PBEsol gives randomly placed interstitial C atoms in CoSi2 in Fm-3m (5.8 per 100 lattice sites, begun on the site that a DFT search chose) (remark: the interstitials may not be on their most stable site) a typical distance from C to the nearest C of 3.88 Å, a typical distance from C to the nearest Co of 1.83 Å, a typical distance from C to the nearest Si of 1.78 Å, a typical distance from Co to the nearest Co of 3.69 Å, a typical distance from Co to the nearest Si of 2.25 Å and a typical distance from Si to the nearest Si of 2.58 Å. PBEsol gives Mo36Si54C10 in the amorphous state (melt-quenched) (remark: some light atoms bonded to each other; a learned potential made the glass) a typical distance from C to the nearest C of 3.12 Å, a typical distance from C to the nearest Mo of 2.07 Å, a typical distance from C to the nearest Si of 1.98 Å, a typical distance from Mo to the nearest Mo of 2.89 Å, a typical distance from Mo to the nearest Si of 2.47 Å and a typical distance from Si to the nearest Si of 2.45 Å.